Simulation summary

r2SCAN+rVV10//rev-vdW-DF2 run on C2H6 on the N/Ti-terminated (100) surface of TiN (remark: the same calculation in rev-vdW-DF2 missed its lab check) finished: chemisorption or physisorption energy (negative if bound) = -0.32 eV, ΔE_form (ref. CH4(g) and H2(g)) = 0.48 eV
B2GP-PLYP-D3(BJ)//ωB97X-D3(BJ) run on gas-phase dissociative electron attachment e⁻ + TaO(OMe)2 → TaO(OMe)⁻ + OCH3 (remark: not checked against measurements) finished: thermodynamic threshold energy at 0 K = 4.08 eV
harmonic transition-state theory on optB88-vdW//rev-vdW-DF2 run on splitting of SiH3OH* into SiH3* and OH* on the Mo5Si3(110) surface with silicon as the outermost layer (remark: the same calculation in rev-vdW-DF2 missed its lab check on barriers) finished: log₁₀ of the forward rate constant kf (s⁻¹) at 200 °C = -0.4, log₁₀ of the forward rate constant kf (s⁻¹) at 300 °C = 1.9, log₁₀ of the forward rate constant kf (s⁻¹) at 400 °C = 3.4, log10 of the reverse rate constant in s⁻¹ at 300 °C, per site at unit coverages = -0.9, log10 γ at 300 °C, γ = reaction probability per gas-surface collision = -4.5
HSE06 run on gallium nitride (GaN), (Li_Ga–V_N) defect complex, most stable geometry for each charge state (remark: its two charges lie on unlike sites or axes; not checked against measurements) finished: (-/+) thermodynamic transition level above the valence band edge = 1.30 eV, d(ET − EV)/dp, +1/-1 level = -33 meV/GPa, rate of change with pressure of EC − ET for the (+1/-1) level = 71 meV/GPa
ωB97X-D3(BJ) run on gaseous SnF(OH), name: fluoro(hydroxo)tin finished: q_Hirshfeld(Sn) = 0.58 e, q_Hirshfeld(F) = -0.34 e, total Hirshfeld charge on the hydroxido ligand = -0.24 e
transition-state theory on rev-vdW-DF2//r2SCAN+rVV10 run on methylated amorphous SiO2 (a model of SiOCH), with 2.8 Si-CH3 and 1.4 OH per nm², H2 adsorbed on a full inhibitor layer of hexamethyldisilazane (bound by SiMe3(NHSiMe3) + H* → SiC3H9* + SiC3H11N; 0.7 per nm²), 1.45 nm² cell (remark: r2SCAN+rVV10 missed its lab check on layers' densities and losses; one patch of a glass that a learned potential made; the slab may have a lower form) finished: log10 of the rate constant for non-dissociative desorption in s⁻¹ at 250 °C = 13.0, log10 of the rate constant for non-dissociative desorption in s⁻¹ at 350 °C = 13.0, log10 of the rate constant for non-dissociative desorption in s⁻¹ at 450 °C = 12.9
r2SCAN+rVV10 run on single V adatom on freestanding graphene with a divacancy passivated by 4 H atoms, one per edge atom (remark: this method missed its lab check) finished: E_sheet + E_free atom − E_sheet+atom at the most stable site = 2.19 eV, transition-state energy for penetration relative to the free atom = -1.35 eV, energy at the most stable site relative to bulk V = 2.72 eV, ΔETS for passing through the sheet (ref. bulk V) = 3.56 eV, energy of the lowest-energy site referenced to the adatom on the pristine sheet = -1.11 eV, energy difference between the penetration transition state and an adatom on the pristine sheet, positive if the transition state is higher = -0.27 eV
r2SCAN+rVV10 run on β-Si3N4(0001) covered with NH2 (6.0 nm⁻²) and NH (6.0 nm⁻²), band of the bend of NH bonded to two Si (the lower in wavenumber of 2 such; one mode per cell) at the reacting site before the step N-H* + Hf(NMe2)4 → N-Hf(NMe2)3* + HNMe2, cell area 1.5 nm² (remark: such values missed their lab check in r2SCAN+rVV10) finished: harmonic frequency ω = 779 cm^-1
PBEsol on r2SCAN geometries run on B on Ta's site in amorphous Ru50Ta50, mean over sites (remark: the same calculation in r2SCAN missed its lab check; a learned potential made the glass; some hops differ from the host atom's; only 1 site gave a value; sites were chosen for an easy hop of the host's atom) finished: difference in vacancy-mediated diffusion activation energy from Ta self-diffusion, taken as barrier difference less vacancy binding energy = -0.48 eV
optB88-vdW//rev-vdW-DF2 run on *CH3CN → *CH3C + *N over Ir(111) (remark: the same calculation in rev-vdW-DF2 missed its lab check) finished: activation energy from the adsorbed reactant = 0.98 eV, transition-state energy referenced to the vapor-phase reactant = -0.25 eV
LC-ωPBE + transition-state theory with a kT/h prefactor run on Si dangling bond (O_3≡Si•) near the nitrided SiO2/Si(110) interface, 6.1 Å into the amorphous SiO2 from interface 1, total charge 0, reaction: Si• + H2 → Si-H + H (remark: one path at one site in one model; the same calculation in HSE06 missed its lab check) finished: log10 of the ZPE-corrected forward rate constant in s⁻¹ at 125 °C = 7.9, log10 of the ZPE-corrected forward rate constant in s⁻¹ at 400 °C = 10.2, log10 of the ZPE-corrected reverse rate constant in s⁻¹ at 125 °C = 10.6, log10 of the ZPE-corrected reverse rate constant in s⁻¹ at 400 °C = 11.8
HSE06 run on anosovite-type tantalum(V) nitride, Si_N, 8f position, CN = 4 (Ta), average neighbour distance 2.12 Å (remark: this charge state isn't settled) finished: d_min(Si–N), q = -1 = 1.83 Å, distance of the Si atom from the lattice site, charge -1 = 2.27 Å